Simulation summary

When LaCoCu intermetallic [P2₁/c] is calculated with r2SCAN, the La 5d partial density of states at the Fermi level per eV per La atom is 0.70, the La 4f partial density of states at the Fermi level per eV per La atom is 0.076, the Co 3d partial density of states at the Fermi level per eV per Co atom is 0.86 and the Cu 3d partial density of states at the Fermi level per eV per Cu atom is 0.10.